DFT results

[mTASK] C40 TaSi2 (P6422), +2% uniaxial strain along [11-20], other dimensions held: near-Fermi-level density of states (DOS, window half-width ≈ 0.2 eV) = 0.298 states/eV per atom
[SCAN] AgIrPt4Al8 (P2/m, no. 10): calculated band-gap energy = 0.00 eV
[GGA-PBEsol] CsCuCoS2 (I-4m2, no. 119), under uniaxial strain of +3% in the [001] direction: magnetization M = 0.53 μB per atom
[r²SCAN] Nb7Ge (I4/mmm, no. 139), under uniaxial strain of -1.5% in the [110] direction: near-Fermi-level density of states (DOS, window half-width ≈ 0.2 eV) = 1.109 states/eV per atom, energy relative to the unstrained structure = 1.328 meV atom⁻¹, uniaxial normal stress (compression negative) = -1.560 GPa
[MS1] Na2MoF6 (P-31m), +1.5% biaxial strain in the (10-10) plane: max. atomic spin moment m_s = 1.713 Bohr magnetons
[vdW-DF-cx] Mn2PtPdNi2 (P4/mmm, no. 123), under 2 GPa: near-Fermi-level density of states (DOS, window half-width ≈ 0.2 eV) = 1.048 states/eV per atom, spin polarisation near the Fermi level = -11.91 %, max. atomic spin moment m_s = 3.481 Bohr magnetons
[GGA-PBEsol] CsUAgS3 (Cmcm): magnetization M = 0.33 μB per atom
[r²SCAN] HfZr3N4 (C2/m): unit-cell parameter a = 10.72 Å, lattice parameter b = 3.227 Å, cell parameter along the c axis = 5.601 Å, ρ = 8.844 g cm⁻³, average nearest-neighbor distance ⟨d_NN⟩ = 2.256 Å, β (conventional cell) = 100.0 degrees
[PET-OMAD-S (machine-learned potential)] Mg4In4Al (Cm, no. 8): average volume per atom = 22.2 Å3/atom
[GGA-PBEsol] RbAlHf2O6 (P4/mmm, no. 123): static dielectric constant κ = 22.4
[r²SCAN] CuSn2 (Fm-3m, no. 225), fixed IrSn2 cell: polycrystalline longitudinal sound velocity = 3.604 km s⁻¹, v_t (polycrystal) = 1.312 km s⁻¹, Debye temperature from elastic constants = 159.5 K
[TASK] Ba4Au2SbP (P2/m, no. 10): hole effective mass (harmonic mean over directions) = 0.319 m_0
[rev-vdW-DF2] WMoSSe2Te (P3m1), -2% biaxial strain in the (0001) plane: average volume per atom = 20.3 Å3/atom
[BEEF-vdW] Pd5PbSb (P4/mmm, no. 123): ΔH_f = -0.33 eV/atom
[SevenNet-l3i5 (machine-learned potential)] BeMn4Se3Te2 (Imm2, no. 44) (remark: not the ground state): average volume per atom = 26.6 Å3/atom
[PBEsol+DMFT] Co5Ni (Cmmm, no. 65), under uniaxial strain of -0.8% in the [100] direction: highest long-lived on-site d-electron moment in the paramagnetic (PM) phase = 0.931 Bohr magnetons, largest unscreened (instantaneous) d-shell local moment = 1.660 Bohr magnetons, QP mass enhancement = 2.475
[SG4] Y3B (R-3m, no. 166): average volume per atom = 25.8 Å3/atom
[GGA-PBEsol] Ti2Si2MoC5 (P3m1, no. 156): calculated band-gap energy = 0.00 eV
[r²SCAN] Hf2TiPd2Ni2Bi4 (Pm, no. 6), under 8 GPa: near-Fermi-level density of states (DOS, window half-width ≈ 0.4 eV) = 0.497 states/eV per atom
[GGA-PBEsol] SrPd2In (Pmma, no. 51), biaxial ε_∥ = -1%, (001) plane: average volume per atom = 21.8 Å3/atom
[PBEsol+DMFT] chromium disulfide (CrS2) (R3m, no. 160): highest long-lived on-site d-electron moment in the paramagnetic (PM) phase = 0.000 Bohr magnetons, largest unscreened (instantaneous) d-shell local moment = 1.943 Bohr magnetons
[MACE-MPA-0 (machine-learned potential)] RuIrNi2Cu8 (I4/mmm, no. 139) (remark: without LO-TO splitting): maximum zone-center phonon frequency (no LO-TO splitting) = 245 cm-1
[r²SCAN+D3(BJ)] W2VS4Se2 (P3m1, no. 156), spins antiparallel between neighbouring (0001) planes (remark: doubtful: it includes the strain energy of another functional's geometry): ΔE with respect to the FM-initialized state = 0.08 meV per V atom
[SevenNet-0 (machine-learned potential)] Nb3CrAl2C2 (P3m1, no. 156): lowest optical phonon frequency at Γ (imaginary shown as negative) = 57.69 cm-1